DFT results

Fe (Im-3m), H bound to a monovacancy, ferromagnetic, H next to 5 Fe, including the vacancy's formation, H taken from H2 gas
functional: PBEsol on rescaled RPBE geometries
remark: not checked against measurements
solution energy without ZPE correction: 1.86 eV
E<sub>sol</sub> incl. RPBE ZPE: 1.87 eV

the intermediate in the aqueous cleavage of the Si-O bond of Si(OSiH3)2(OH)-OSiH3 (a cluster model of SiO2) by H2SO4, 3 further explicit waters, etchant at 1 mol/L, its parts already together, associative path; at this point: adduct
functional: B3LYP-D4/C-PCM
Si(central)–O(leaving) bond length: 1.944 angstrom

Pca2₁ Hf<sub>0.5</sub>Zr<sub>0.5</sub>O<sub>2</sub> with 18.8% Sc on cation sites, compensated by vacancies on 4.69% of O sites, stress-free, one quasi-random Hf13Zr13Sc6O61 cell
functional: GGA-PBEsol
remark: not checked against measurements; the polar phase is strongly distorted; a more distorted form of the stress-free polar phase is lower
direction-averaged optical permittivity: 5.20

metal-to-metal interface of bcc W(110) with an interfacial B dose of 7 × 10¹⁴ at/cm², listed from the bottom up, close-packed rows parallel
functional: r²SCAN
remark: an idealized interface
Bader charge per area on the B (positive = electron loss): -5.5 e/nm²

*Ru(CH<sub>2</sub>CHCH<sub>2</sub>)<sub>2</sub> + *O → *Ru(CH<sub>2</sub>CHCH<sub>2</sub>) + *CH<sub>2</sub>CHCH<sub>2</sub>O on Ru(0001)
functional: rev-vdW-DF2
remark: this method puts whole depositions too far uphill
ΔE<sub>r</sub> (each adsorbed species calculated separately): 0.84 eV

non-crystalline In–Ga–Zn oxide with [In]:[Ga]:[Zn] = 2:2:1, O atom (bonded to 1 In, 1 Ga and 1 Zn; 3.48 Å from the defect) at interstitial H (charge +1; as a hydroxyl; nearest metals Zn at 2.5 Å, Zn at 2.6 Å, Ga at 2.7 Å, In at 2.7 Å and In at 2.9 Å)
functional: HSE06 on r²SCAN geometries
remark: such values missed their lab check; a learned potential made the glass
¹⁷O QCC (C_Q): 6.03 MHz

BHBr<sub>2</sub>* → BHBr* + Br* on Mo(111)
functional: RPBE//rev-vdW-DF2
remark: a reactant or product has no intact minimum; further bonds break past the saddle
activation energy from the adsorbed reactant: 0.08 eV
energy of the activated complex relative to the reactant in the gas phase: -1.89 eV

amorphous InGaZnO4 of low density (4.75 g/cm³), In atom (neighbours O at 1.97, 2.03, 2.08 and 2.22 Å; nearest metal Zn at 2.90 Å; 2.39 Å from the defect) at an O vacancy holding two H (charge +1; as two H on metals; the missing O was bonded to 2 In and 1 Ga; nearest metals Ga at 1.7 Å, In at 2.0 Å, In at 2.4 Å, Ga at 3.3 Å and Zn at 3.9 Å)
functional: LAK on r²SCAN geometries
remark: a learned potential made the glass; the structure isn't a minimum in HSE06; the isotropic part lacks core polarization; this form is never the stable one in HSE06
isotropic hyperfine constant A<sub>iso</sub> of ¹¹⁵In: -46.2 MHz
principal hyperfine parameter A<sub>ii</sub> of ¹¹⁵In (smallest in magnitude): -44.0 MHz
¹¹⁵In hyperfine interaction along the principal axis of second-strongest coupling: -44.5 MHz
¹¹⁵In HFCC (largest-magnitude principal component): -50.2 MHz

non-crystalline In–Ga–Zn oxide with [In]:[Ga]:[Zn] = 1:2:1, O atom (neighbours Ga at 1.88 Å (which has 4 O), Ga at 1.94 Å (4 O), In at 2.19 Å (5 O), In at 2.43 Å (5 O); 2.96 Å from the defect) at an O vacancy holding one H (charge 0; as H on metal; the missing O was bonded to 3 In and 1 Ga; nearest metals Ga at 2.2 Å, In at 2.4 Å, In at 2.5 Å, In at 2.6 Å and Zn at 3.1 Å)
functional: HSE06 on r²SCAN geometries
remark: a learned potential made the glass; it may ionize in a larger cell; this form is never the stable one in HSE06
l = 0 component of the spin population in the atom's PAW augmentation sphere: 0.013 electrons
p-orbital spin population in the atom's PAW sphere: 0.056 electrons

adsorbed SiH<sub>2</sub>Cl<sub>2</sub> on Sc–Si-terminated ScSi(010) (lattice constants ordered c < a < b)
functional: detailed balance with unit sticking on rev-vdW-DF2
remark: this method missed its lab check on binding energies; some starts fell apart, so it may be short-lived
base-10 logarithm of the desorption rate constant in s⁻¹ at 200 °C: -8.4
base-10 logarithm of the desorption rate constant in s⁻¹ at 300 °C: -4.3
base-10 logarithm of the desorption rate constant in s⁻¹ at 400 °C: -1.3

the reaction SiO* → O* + Si* on Si-terminated PtSi(011) (axes b < a < c)
functional: harmonic transition-state theory on r²SCAN+rVV10//rev-vdW-DF2
remark: the same calculation in rev-vdW-DF2 missed its lab check on barriers; the surface itself rearranges
log10 k<sub>b</sub> (s⁻¹ per site, unit coverages) at 300 °C: 9.2

CdI2-type RhTe<sub>2</sub>, r2SCAN structure
functional: r²SCAN + Boltzmann transport with a constant mean free path
remark: this method missed its lab check; without dispersion, so weakly bound layers or chains may lie too far apart
low-field ordinary Hall constant at 295 K for a field applied along the a direction (positive if hole-like): 1.30 ×10⁻¹⁰ m³/C
ordinary Hall coefficient R<sub>0</sub> in the low-field limit (T = 295 K, H ∥ c, negative for electrons): 3.83 ×10⁻¹⁰ m³/C
directional mean of the ordinary Hall coefficient for ω<sub>cτ</sub> ≪ 1 at 295 K (R<sub>H</sub> < 0 for electrons): 2.14 ×10⁻¹⁰ m³/C

BPSG dielectric containing three boron and two phosphorus atoms per 14 silicon atoms (represented by Si<sub>28</sub>B<sub>6</sub>P<sub>4</sub>O<sub>75</sub>), reaction P=O + NH3 → P(NH2)-OH of one molecule with one P=O bond, at one 1.45 Å bond picked as typical, with the attacked P bonded to O at 1.45, O at 1.56, O at 1.57 and O at 1.58 Å, and the double bond's O to 1 P, in the product
functional: r²SCAN+rVV10
remark: the glass is a bond-switching model
distance from the attacked P to the double bond's O: 1.58 Å
distance from the molecule-derived N to the attacked P site: 1.75 angstrom
distance between the N of the molecule and the transferred H: 2.21 angstrom
distance from the double bond's O to the transferred H: 0.98 Å

gaseous WCp(CO), name: carbonyl(cyclopentadienyl)tungsten
functional: r²SCAN-D4//ωB97X-D3(BJ)
remark: not checked against measurements; a ground state's spin is unsure; the ion may have a lower form
adiabatic electron affinity (AEA): 1.12 eV

OH/ZrSi<sub>2</sub>(021) adlayer (Si-terminated substrate, axes c < a < b), 0.92 nm² cell
functional: rev-vdW-DF2
remark: the surface itself rearranges
work function at a coverage of 8.7 per nm²: 3.55 eV
mean Bader partial charge summed over each adsorbate, at 8.7 adsorbates per square nanometer: -0.82 e

a free-standing (110) film of 6 cation layers cut from tetragonal (P42/nmc) Hf0.5Zr0.5O2, indexed on a 3.6 × 3.6 × 5.2 Å cell, Hf and Zr in alternate planes, with 1 NH3 taken up on each face per 26 Å² cell
functional: LDA on r²SCAN+rVV10 geometries
remark: not checked against measurements
bulk energy of the parent phase with respect to monoclinic P21/c bulk: 84.7 meV per cation